First-principles data

At the r²SCAN+rVV10 level, SrLi4Cs2Ge16Si8P24 [P4/m] shows an energy of formation of -0.3 eV per atom.

According to r²SCAN, BaSc35As25S10 [Pmm2] has an energy of formation of -1.7 eV per atom.

According to r²SCAN, InHgK3TeS3 [P2_1/c] has an energy of formation of -1.0 eV per atom.

According to r²SCAN, Lu8Si8O27 [P1] has an energy of formation of -3.4 eV per atom.